First-principles data

gaseous CHCl2Br, name: bromodichloromethane
functional: binary-encounter-Bethe (BEB) theory on G0W0 levels//ωB97X-D3(BJ)
remark: this method missed its lab check
peak total electron-impact ionization cross section: 13.1 Å²

In-Ga-Zn oxide (amorphous, 1:3:2 metal atomic ratio), O atom (neighbours Ga at 1.80 Å (which has 4 O), Ga at 1.86 Å (4 O), Zn at 2.05 Å (5 O); 3.01 Å from the defect) at an O vacancy (charge 0; the missing O was bonded to 1 In and 2 Ga; nearest metals Ga at 1.8 Å, In at 1.8 Å, Ga at 2.8 Å, Ga at 3.3 Å and Zn at 3.3 Å), spectral broadening 1 eV, measured ZnO peak used as the energy calibration standard
functional: r²SCAN with a full core hole
remark: such values missed their lab check; a learned potential made the glass
onset of the O K-edge absorption (where the cross-section reaches 0.25 Mb): 531.71 eV
centroid of the O K-edge absorption (over 528 to 548 eV): 539.21 eV
peak energy of the O K-edge absorption (1st of 4 peaks): 534.9 eV
peak energy of the O K-edge absorption (2nd of 4 peaks): 538.5 eV
peak energy of the O K-edge absorption (3rd of 4 peaks): 540.8 eV
peak energy of the O K-edge absorption (4th of 4 peaks): 545.8 eV

the transition state of the gas-phase oxidative addition RhCl(CO) + Cl2 → RhCl3(CO), singlet path
functional: ωB97X-D3(BJ)
remark: spin-contaminated
Cl-Cl distance (breaking bond): 2.67 Å
Cl-Cl Mayer bond order (breaking bond): 0.29
Rh-Cl distance (shorter forming bond): 2.24 Å
Rh-Cl Mayer bond order (shorter forming bond): 0.88
Rh-Cl distance (longer forming bond): 3.45 Å
Rh-Cl Mayer bond order (longer forming bond): 0.08

KTaO₃ in Pm3̄m, cubic, cubic perovskite, uniaxial tensile stress along [110], all other stress components zero
functional: RPBE
remark: past the first instability in r2SCAN
true tensile stress (at 30% tensile strain): 49.4 GPa
true tensile stress (at 32.5% tensile strain): 50.4 GPa
true tensile stress (at 35% tensile strain): 50.9 GPa
true tensile stress (at 37.5% tensile strain): 50.8 GPa
true tensile stress (at 40% tensile strain): 50.3 GPa
true tensile stress (at 42.5% tensile strain): 49.7 GPa